formula & space group & system & theory & κ$_{L}$,c(300 K) from DFT (r2SCAN) + phonon BTE [W/m-K] & measured \\
\hline
calcite-type gallium borate & - & temperature: 300 & r2SCAN & 17.50 & - \\
BeSnN2 & I-42d & temperature: 300 & r2SCAN+rVV10 & 26.51 & - \\
HgAl2GeAs4 & I-42m & temperature: 300 & r2SCAN & 5.46 & - \\
VCu$_{2}$CsTe$_{4}$ & C2, No. 5 & temperature: 300 & r2SCAN+rVV10 & 0.64 & - \\
ZnBe2S3 & Imm2 & temperature: 300 & r2SCAN & 26.68 & - \\
Be$_{4}$CdTe$_{5}$ & P$\bar{4}$m2, No. 115 & temperature: 300 & r2SCAN+rVV10 & 4.08 & - \\
LaOSe & Cmce & temperature: 300 & r2SCAN & 3.37 & - \\
Al$_{2}$InZnAs$_{3}$Se & Pm, No. 6 & temperature: 300 & r2SCAN & 10.27 & - \\
GaHg$_{2}$MgCuTe$_{5}$ & C2, No. 5 & temperature: 300 & r2SCAN & 0.85 & - \\
V$_{2}$Al$_{4}$O$_{11}$ & P321, No. 150 & temperature: 300 & r2SCAN+D4 & 2.03 & - \\
CdZnC$_{2}$N$_{4}$ & I2$_{1}$2$_{1}$2$_{1}$, No. 24 & temperature: 300 & r2SCAN+rVV10 & 2.98 & - \\
Pt$_{2}$Sm$_{2}$O$_{7}$ pyrochlore & - & temperature: 300 & r2SCAN & 16.31 & - \\
ZnCdO$_{2}$ & P3m1, No. 156 & - & r2SCAN & 9.92 & - \\
Lu$_{5}$Tm$_{3}$O$_{12}$ & R$\bar{3}$, No. 148 & temperature: 300 & r2SCAN & 13.69 & - \\
zinc-blende beryllium oxide & - & temperature: 300, grain: 2 & r2SCAN+rVV10 & 470.51 & BeO (P63mc): thermal conductivity = 250 W/(m K) (substrate) \\
pyrite-type magnesium ditelluride & - & temperature: 300 & r2SCAN+rVV10 & 4.38 & - \\